DFT results

- In₂O₃ in the amorphous phase, O atom (bonded to 3 In; 3.59 Å from the defect) at an O vacancy holding two H (charge +2; as one H on metal and a hydroxyl; the missing O was bonded to 4 In; nearest metals In at 2.0 Å, In at 2.1 Å, In at 2.7 Å, In at 2.8 Å and In at 3.8 Å): LAK on r²SCAN geometries (remark: such values missed their lab check; a learned potential made the glass) quadrupole coupling C_Q of ¹⁷O 4.98 MHz